DFT results

MgZnO2 (R3m), +0.8% biaxial strain in the (0001) plane by PET-MAD-S 1.6 (machine-learned potential) => energy relative to the unstrained cell 1.127 meV/atom, mean in-plane stress, positive in tension 1.985 GPa